Computed values

Crystal & Space group & Method & Calculated E_g^dir [eV] \\
\hline
monoclinic InGa2AlAs4 & Cm, no. 8 & GW (G₀W₀@PBE) & 0.939 \\